Calculations on CsScTe₂ (R3̄m) with r2SCAN+rVV10 yield a magnetization M of 0.00 μ_B/atom. With r2SCAN+rVV10, we obtain for CsScCl2F2 (P4/mmm) a magnetization M of 0.00 μ_B/atom. With r2SCAN+rVV10, we obtain for Cs₂Pt₃S₄ (Fmmm) a magnetization M of 0.00 μ_B/atom. With r2SCAN meta-GGA, we obtain for MgIr₂Se₄ (Fd3̄m) a magnetization M of 0.00 μ_B/atom. With r2SCAN meta-GGA, we obtain for BiZr₂F₁₁ (Ibam) a magnetization M of 0.00 μ_B/atom. With r2SCAN meta-GGA, we obtain for B2 AuZn (Pm3̄m) a magnetization M of 0.00 μ_B/atom. With r2SCAN+rVV10, we obtain for Th2SnSi3 (Imm2) a magnetization M of 0.00 μ_B/atom. Calculations on LaB4N5 (P21) with r2SCAN+rVV10 yield a magnetization M of 0.00 μ_B/atom. Calculations on LiCo₂Ge (Fm3̄m) with r2SCAN meta-GGA yield a magnetization M of 0.00 μ_B/atom. With r2SCAN meta-GGA, we obtain for CeFeGe3 (I4mm) a magnetization M of 0.02 μ_B/atom. With r2SCAN+rVV10, we obtain for Li2Ce4N4Se3 (R-3m) a magnetization M of 0.00 μ_B/atom. With DFT (PBE), we obtain for EuGe2-type barium silicide a magnetization M of 0.00 μ_B/atom. With r2SCAN+rVV10, we obtain for Ca3Sn4S7 (Imm2) a magnetization M of 0.00 μ_B/atom. Calculations on BaSrAl6 (Pmma) with r2SCAN meta-GGA yield a magnetization M of 0.00 μ_B/atom. With r2SCAN meta-GGA, we obtain for PbFCl-type zirconium oxide sulfide a magnetization M of 0.00 μ_B/atom. Calculations on Th₃RuSb₃ (I4̄m2) with DFT-LDA yield a magnetization M of 0.00 μ_B/atom.